Calculated properties

Crystal	Symmetry	Case	Theory	Result
CoMoRu2	P-6m2	-	r²SCAN+rVV10	density of states within about 0.2 eV of the Fermi level 1.014 states/eV per atom; mean Fermi velocity 3.709 10⁵ m/s; spin polarisation near the Fermi level -9.45 %; largest spin moment on one atom 1.875 μB
Al2Co3W(1 0 1) surface	P4/mmm	d_slab = 7.9 Å	optB88-vdW	density of states within about 0.2 eV of the Fermi level 0.815 states/eV per atom